Simulation summary

| Compound | Space group | Case | Method | Remark | Result |
|---|---|---|---|---|---|
| BaPtP (barium platinum phosphide) | P213 | r²SCAN geometry | r2SCAN + Boltzmann transport with a constant relaxation time | this method missed its lab check on Hall coefficients for a constant mean free path; the mean Hall coefficient's sign depends on the scattering that is assumed | ordinary weak-field Hall coefficient at 295 K (negative if electron-like) -5.60 ×10⁻¹⁰ m³/C |
| gaseous SiFBrI2 | - | name: bromofluorodiiodosilane | ωB97M-V//ωB97X-D3(BJ) | - | change in the cation's energy on relaxing from the neutral's geometry -0.45 eV; change in the anion's energy on relaxing from the neutral's geometry -1.27 eV |